According to DFT (r2SCAN), alpha-cristobalite SiO2 (remark: doubtful: it includes the strain energy of another functional's geometry) has an energy difference ΔE with respect to the Fddd phase of -7.08 meV atom⁻¹.